First-principles data

| compound | system | method | remark | highest occupied level of the slab's upper half (relative to vacuum) [eV] | lowest unoccupied level of the slab's upper half (relative to vacuum) [eV] |
|---|---|---|---|---|---|
| hydroxylated m-ZrO₂(001) (7.5 bridging OH/nm²) after adsorption of 5.6 HF/nm² | simulation cell with a 1.07 nm² cross-section parallel to the surface | HSE06//r2SCAN+rVV10 | a lower structure may exist; a rebuilt layer, which a real surface needn't reach | -7.71 | -2.30 |
| (10-10) face of GaN, capped with one F per top-layer Ga and one H per top-layer N, after adsorbing 1.0 HF per nm² | simulation cell with a 0.99 nm² cross-section parallel to the surface | r2SCAN+rVV10 | - | -8.13 | -5.20 |